DFT results

At the DFT (r2SCAN) level, intermetallic La₂Zn₃Al₅ (P-4m2) shows an electrons per atom (filled shells, La 5d) of 2.6, a band centre from the Fermi level (filled shells, La 5d) of -2.17 eV, an electrons per atom (filled shells, La 4f) of 0.1, a band centre from the Fermi level (filled shells, La 4f) of -1.64 eV, an electrons per atom (filled shells, Zn 3d) of 9.9 and a band centre from the Fermi level (filled shells, Zn 3d) of -7.56 eV. According to DFT (r2SCAN), TlBi(SO4)2 (R-3) has an electrons per atom (filled shells, Tl 6s) of 2.0, a band centre from the valence band top (filled shells, Tl 6s) of -1.94 eV, an electrons per atom (filled shells, Tl 6p) of 0.4, a band centre from the valence band top (filled shells, Tl 6p) of -3.49 eV, an electrons per atom (filled shells, Bi 6s) of 1.9 and a band centre from the valence band top (filled shells, Bi 6s) of -8.22 eV. According to r2SCAN+rVV10, NbTe2 (R-3m) has an electrons per atom (filled shells, Nb 4d) of 4.3, a band centre from the Fermi level (filled shells, Nb 4d) of -2.37 eV, an electrons per atom (filled shells, Te 5s) of 1.8, a band centre from the Fermi level (filled shells, Te 5s) of -11.17 eV, an electrons per atom (filled shells, Te 5p) of 4.2 and a band centre from the Fermi level (filled shells, Te 5p) of -2.81 eV. At the DFT (r2SCAN) level, intermetallic LaAg₃Au (P2₁/m) shows an electrons per atom (filled shells, Au 5d) of 9.6 and a band centre from the Fermi level (filled shells, Au 5d) of -4.81 eV. At the DFT (r2SCAN) level, the lanthanum silver silicide La₂AgSi₃ (Imm2) shows an electrons per atom (filled shells, Si 3p) of 2.9 and a band centre from the Fermi level (filled shells, Si 3p) of -3.06 eV. At the r2SCAN+rVV10 level, intermetallic Ba₈PdGa₂ (C2/m) shows an electrons per atom (filled shells, Ga 4p) of 3.2 and a band centre from the Fermi level (filled shells, Ga 4p) of -0.88 eV. According to DFT (r2SCAN), BaRhAsF (P4/nmm) has an electrons per atom (filled shells, Ba 5p) of 5.9, a band centre from the Fermi level (filled shells, Ba 5p) of -13.92 eV, an electrons per atom (filled shells, Rh 4d) of 8.4, a band centre from the Fermi level (filled shells, Rh 4d) of -3.21 eV, an electrons per atom (filled shells, As 4s) of 1.7 and a band centre from the Fermi level (filled shells, As 4s) of -11.96 eV. According to DFT (r2SCAN), ThMoB4 (Cmmm) has an electrons per atom (filled shells, B 2p) of 2.4 and a band centre from the Fermi level (filled shells, B 2p) of -4.31 eV. According to DFT (r2SCAN), intermetallic GdPt₂In (P6₃/mmc) has an electrons per atom (filled shells, In 5s) of 1.2, a band centre from the Fermi level (filled shells, In 5s) of -6.25 eV, an electrons per atom (filled shells, In 5p) of 2.1 and a band centre from the Fermi level (filled shells, In 5p) of -3.47 eV. At the DFT (r2SCAN) level, MgCO₃ (Pnma) shows an electrons per atom (filled shells, C 2p) of 1.4, a band centre from the valence band top (filled shells, C 2p) of -6.32 eV, an electrons per atom (filled shells, O 2p) of 4.9 and a band centre from the valence band top (filled shells, O 2p) of -3.44 eV. At the DFT (r2SCAN) level, the strontium manganese copper arsenide Sr₂MnCu₃As₄ (P-4m2) shows an electrons per atom (filled shells, Mn 3d) of 5.6, a band centre from the Fermi level (filled shells, Mn 3d) of -3.35 eV, an electrons per atom (filled shells, Cu 3d) of 9.8, a band centre from the Fermi level (filled shells, Cu 3d) of -3.24 eV, an electrons per atom (filled shells, As 4s) of 1.8 and a band centre from the Fermi level (filled shells, As 4s) of -11.31 eV. At the DFT (r2SCAN) level, the barium manganese copper arsenide BaMnCuAs₂ (I-4m2) shows an electrons per atom (filled shells, As 4s) of 1.8, a band centre from the Fermi level (filled shells, As 4s) of -11.06 eV, an electrons per atom (filled shells, As 4p) of 4.4 and a band centre from the Fermi level (filled shells, As 4p) of -2.97 eV. At the r2SCAN+rVV10 level, the platinum fluoride PtF₄ (P2/c) shows an electrons per atom (filled shells, Pt 5d) of 7.4, a band centre from the valence band top (filled shells, Pt 5d) of -3.64 eV, an electrons per atom (filled shells, F 2p) of 5.5 and a band centre from the valence band top (filled shells, F 2p) of -3.89 eV. At the DFT (r2SCAN) level, Y6C2AsS3 (C2/m) shows an electrons per atom (filled shells, Y 4d) of 1.9, an electrons per atom (filled shells, C 2p) of 3.4, a band centre from the Fermi level (filled shells, C 2p) of -1.92 eV, an electrons per atom (filled shells, As 4s) of 1.4, a band centre from the Fermi level (filled shells, As 4s) of -11.19 eV and an electrons per atom (filled shells, As 4p) of 3.9. According to DFT (r2SCAN), Pb2MoO3F4 (Cc) has an electrons per atom (filled shells, O 2p) of 4.7, a band centre from the valence band top (filled shells, O 2p) of -2.13 eV, an electrons per atom (filled shells, F 2p) of 5.6 and a band centre from the valence band top (filled shells, F 2p) of -2.31 eV. According to DFT (r2SCAN), intermetallic YAg₂Ga₂ (I4/mmm) has an electrons per atom (filled shells, Y 4d) of 2.0, a band centre from the Fermi level (filled shells, Y 4d) of -1.98 eV, an electrons per atom (filled shells, Ag 4d) of 9.7, a band centre from the Fermi level (filled shells, Ag 4d) of -5.19 eV, an electrons per atom (filled shells, Ga 4s) of 1.2 and a band centre from the Fermi level (filled shells, Ga 4s) of -6.88 eV.